First-principles data

Formula  Symmetry  Functional  Mean interband ε2 from 800 to 2500 nm
monoclinic Cu3Te2  P2_1/m  r²SCAN  15
tetragonal Pa2GeAs3  P-4m2  r²SCAN  17
tetragonal W4Mo5  I4/mmm  r²SCAN  21
La2Ni3ZnGe4  P-4m2  r²SCAN  25
tetragonal ScAu2  I4/mmm  r²SCAN  9.3
monoclinic Y4BiTe2Se  P2/m  r²SCAN+rVV10  15
tetragonal CaLa2MgIr  P4/mmm  r²SCAN  31
cubic samarium dihydride  -  r²SCAN  0.00
1T-NbSe2  P-3m1  r²SCAN+rVV10  15
tetragonal Sr2CuAu4Ge3  P-4m2  r²SCAN  25
Ba2Rh2Cu  Immm  r²SCAN  22
tetragonal VRh6Ge  P4/mmm  r²SCAN  61